{"formula": "Mo2CGe", "sg": "R3m", "xc": "r2SCAN+SOC", "formation energy per atom [eV atom⁻¹]": -0.04}
{"formula": "KLiZn₃O₄", "sg": "Cm", "xc": "PBEsol", "formation energy per atom [eV atom⁻¹]": -1.54}
{"formula": "MgPb₃Se₃Te", "sg": "R3m", "xc": "r2SCAN+SOC", "formation energy per atom [eV atom⁻¹]": -0.62}
{"formula": "Ti₂MoAl₅", "sg": "Pmmm", "xc": "LDA", "formation energy per atom [eV atom⁻¹]": -0.37}
{"formula": "HfPd2Au", "sg": "I4/mmm", "xc": "HSE06", "formation energy per atom [eV atom⁻¹]": -0.87}
{"formula": "CaSe₂", "sg": "Cmcm", "xc": "PBEsol", "formation energy per atom [eV atom⁻¹]": -1.20}
{"formula": "VWRhPt", "sg": "Pmmm", "xc": "PBEsol", "formation energy per atom [eV atom⁻¹]": -0.37}
{"formula": "Mn₃PtC", "sg": "P4̄m2", "xc": "r2SCAN", "formation energy per atom [eV atom⁻¹]": -0.37}
{"formula": "SrCaO₂", "sg": "P4/mmm", "xc": "PBEsol", "formation energy per atom [eV atom⁻¹]": -2.88}
{"formula": "ZrPdAuSn", "sg": "F4̄3m", "xc": "AM05", "formation energy per atom [eV atom⁻¹]": -0.58}
{"formula": "CdZn₂SeTe₂", "sg": "P3m1", "xc": "PET-OMat-S+D3(BJ) (machine-learned potential)", "formation energy per atom [eV atom⁻¹]": -0.40}
{"formula": "MgCd3SeTe2S", "sg": "Pm", "xc": "BEEF-vdW", "formation energy per atom [eV atom⁻¹]": -0.66}
{"formula": "Hf₂VIn", "sg": "P4/mmm", "xc": "HSE06", "formation energy per atom [eV atom⁻¹]": -0.12}
{"formula": "Ra₂Be₄AsP₃", "sg": "Amm2", "xc": "HSE06", "formation energy per atom [eV atom⁻¹]": -0.73}
{"formula": "K2Pb2S3", "sg": "C2/m", "xc": "r2SCAN", "formation energy per atom [eV atom⁻¹]": -0.94}
{"formula": "CsAu₂Cl₂I", "sg": "P2₁/m", "xc": "HSE06", "formation energy per atom [eV atom⁻¹]": -0.76}
{"formula": "TaNb2Mo2Rh", "sg": "I4mm", "xc": "r2SCAN", "formation energy per atom [eV atom⁻¹]": -0.26}
{"formula": "ZrTaAs₂", "sg": "P6̄m2", "xc": "PET-OMat-S (machine-learned potential)", "formation energy per atom [eV atom⁻¹]": -0.67}
{"formula": "Ga₂BNP₂", "sg": "Cm", "xc": "PBEsol", "formation energy per atom [eV atom⁻¹]": -0.34}
{"formula": "Tl₂Ga₂S₃Te", "sg": "P3m1", "xc": "MACE-MPA-0+D3(BJ) (machine-learned potential)", "formation energy per atom [eV atom⁻¹]": -0.30}
{"formula": "SbInO₃", "sg": "Pna2₁", "xc": "MACE-MPA-0+D3(BJ) (machine-learned potential)", "formation energy per atom [eV atom⁻¹]": -1.61}
{"formula": "Na₂BrCl", "sg": "Cmmm", "xc": "PBEsol", "formation energy per atom [eV atom⁻¹]": -1.67}
{"formula": "NbNi₂", "sg": "P6/mmm", "xc": "r2SCAN", "formation energy per atom [eV atom⁻¹]": -0.12}
{"formula": "Ta5NbC3", "sg": "P3m1", "xc": "r2SCAN-L", "remark": "doubtful: it includes the strain energy of another functional's geometry", "formation energy per atom [eV atom⁻¹]": -0.66}
{"formula": "W₂MoS₃Se₃", "sg": "Cm", "xc": "r2SCAN+D3(BJ)", "formation energy per atom [eV atom⁻¹]": -0.83}
{"formula": "NbZr₅C₆", "sg": "P3̄m1", "xc": "HSE06", "formation energy per atom [eV atom⁻¹]": -0.97}
{"formula": "Sr3ZnMg3Si2", "sg": "P-62m", "xc": "revTPSS", "formation energy per atom [eV atom⁻¹]": -0.30}
{"formula": "Sc₄Ga₇Si", "sg": "Cm", "xc": "PET-OMAD-S (machine-learned potential)", "formation energy per atom [eV atom⁻¹]": -0.47}
{"formula": "RbKCa₂As₂", "sg": "P4mm", "xc": "PBEsol", "formation energy per atom [eV atom⁻¹]": -0.85}
{"formula": "La₂Rh₄ZnIn₅", "sg": "Cmmm", "xc": "PBEsol", "formation energy per atom [eV atom⁻¹]": -0.47}
{"formula": "MgZn5S6", "sg": "P3m1", "xc": "SCAN+rVV10", "remark": "doubtful: the cell isn't fully relaxed", "formation energy per atom [eV atom⁻¹]": -1.09}
{"formula": "Zn2Mg2SeTe3", "sg": "R3m", "xc": "optB86b-vdW", "formation energy per atom [eV atom⁻¹]": -0.72}